CoPt<sub>2</sub>Cu (Pmmm), (110) slab, film thickness 8.6 Å; DFT-PBEsol; DOS near E<sub>F</sub> (about ±0.2 eV) 1.028 states/eV per atom; largest atomic spin magnetic moment 2.017 Bohr magnetons
Pt2Mo-type VNi<sub>2</sub>, (100) slab, film thickness 6.3 Å; DFT (LDA); DOS near E<sub>F</sub> (about ±0.2 eV) 1.239 states/eV per atom
PtTe<sub>2</sub> (platinum ditelluride), thin (10-10)-oriented layer, ~10 Å thick, outermost Te replaced by S; DFT-PBEsol; DOS near E<sub>F</sub> (about ±0.2 eV) 0.627 states/eV per atom
Au<sub>3</sub>Bi (Pmmn); DFT-PBEsol (remark: doubtful); DOS near E<sub>F</sub> (about ±0.2 eV) 0.429 states/eV per atom
L12 Fe3Pt (Pm-3m), (111) surface, 4.2 Å film; revPBE; DOS near E<sub>F</sub> (about ±0.2 eV) 1.143 states/eV per atom; spin polarization near the Fermi level -59.69 %; largest atomic spin magnetic moment 2.932 Bohr magnetons
ZrTiSi<sub>2</sub> (Pmc2<sub>1</sub>); DFT-PBE; DOS near E<sub>F</sub> (about ±0.2 eV) 0.305 states/eV per atom
FeSi-type chromium monosilicide, (001) slab, film thickness 6.8 Å; DFT-PBE (remark: doubtful); DOS near E<sub>F</sub> (about ±0.2 eV) 0.889 states/eV per atom
AlBNSb (P3m1); DFT-r2SCAN; DOS near E<sub>F</sub> (about ±0.2 eV) 0.075 states/eV per atom
ZrB<sub>12</sub> (zirconium dodecaboride) (Fm-3m), (001) slab, film thickness 3.7 Å; DFT-r2SCAN; DOS near E<sub>F</sub> (about ±0.2 eV) 0.414 states/eV per atom
AgAuSn (I4mm), (100) slab, film thickness 5.5 Å; revPBE (remark: doubtful); DOS near E<sub>F</sub> (about ±0.2 eV) 0.359 states/eV per atom
PdSn<sub>4</sub>, thin (110)-oriented layer, ~8 Å thick, outermost Sn replaced by Al; DFT-PBEsol (remark: doubtful); DOS near E<sub>F</sub> (about ±0.2 eV) 0.540 states/eV per atom
CoCu (P-3m1), (10-10) surface, 8.6 Å film; DFT-PBEsol; DOS near E<sub>F</sub> (about ±0.2 eV) 0.694 states/eV per atom; spin polarization near the Fermi level -50.73 %; largest atomic spin magnetic moment 1.703 Bohr magnetons